Within collision-limit rate theory on ωB97M-V//ωB97X-D3(BJ), the protonolysis reaction ScBr$_3$(g) + CH$_3$OH(g) → Sc(CH$_3$O)Br$_2$(g) + HBr(g) (remark: this method missed its lab check on rates; no saddle was found, and the real rate may be far lower; the pair may be trapped as a complex) is found to have a log10 P$_{rxn}$ per collision (upper limit, 100 °C, high-P limit) of -1.1, a log10 P$_{rxn}$ per collision (upper limit, 200 °C, high-P limit) of -1.0, a log10 P$_{rxn}$ per collision (upper limit, 300 °C, high-P limit) of -0.9 and a log10 P$_{rxn}$ per collision (upper limit, 400 °C, high-P limit) of -0.8. Ta(CH$_3$O)$_5$ + SiH$_3$N(CH$_3$)$_2$ → Ta(N(CH$_3$)$_2$)(CH$_3$O)$_4$ + SiH$_3$OCH$_3$ (ligand exchange, gas phase) was studied in collision-limit rate theory on ωB97M-V//ωB97X-D3(BJ) (remark: not checked against measurements; no saddle was found, and the real rate may be far lower), where its log10 P$_{rxn}$ per collision (upper limit, 100 °C, high-P limit) equals -1.4, its log10 P$_{rxn}$ per collision (upper limit, 200 °C, high-P limit) equals -1.3, its log10 P$_{rxn}$ per collision (upper limit, 300 °C, high-P limit) equals -1.2 and its log10 P$_{rxn}$ per collision (upper limit, 400 °C, high-P limit) equals -1.1. Within collision-limit rate theory on ωB97M-V//ωB97X-D3(BJ), the protonolysis reaction VCl$_4$(g) + HCOOH(g) → V(HCOO)Cl$_3$(g) + HCl(g) (remark: this method missed its lab check on rates; no saddle was found, and the real rate may be far lower; a second search found a slower path, over a saddle) is found to have a log10 P$_{rxn}$ per collision (upper limit, 100 °C, high-P limit) of -3.1, a log10 P$_{rxn}$ per collision (upper limit, 200 °C, high-P limit) of -2.6, a log10 P$_{rxn}$ per collision (upper limit, 300 °C, high-P limit) of -2.2 and a log10 P$_{rxn}$ per collision (upper limit, 400 °C, high-P limit) of -1.9.